Simulation summary

[WC] Mg1 S1 Se1 Sn1, two-dimensional crystal (remark: doubtful): conduction band minimum below the vacuum level = 4.26 eV
[r2SCAN] Br2 Co1 Cr1 S2, two-dimensional crystal, +2% uniaxial strain along a shortest lattice vector: conduction band minimum below the vacuum level = 5.55 eV
[PBEsol] Ga4TeSeS2, sheet, +1.5% uniaxial strain along a shortest lattice vector, other dimensions held (remark: doubtful): conduction band minimum below the vacuum level = 4.22 eV
[HSEsol] S2 Se2 Si1 Sn1, two-dimensional crystal: conduction band minimum below the vacuum level = 5.43 eV
[HSEsol] GaB3N2P2, sheet, +2% uniaxial strain in its plane, at right angles to a shortest lattice vector (remark: doubtful): conduction band minimum below the vacuum level = 3.27 eV
[r2SCAN] SnS2, sheet, +1% biaxial strain in its plane: conduction band minimum below the vacuum level = 5.20 eV
[HSE06+D3(BJ)] Bi4 Ge1 Se8 Sn1, two-dimensional crystal (remark: doubtful): conduction band minimum below the vacuum level = 5.74 eV
[PBEsol] Sb₂Te₃ (antimony(III) telluride), two-dimensional crystal: conduction band minimum below the vacuum level = 4.13 eV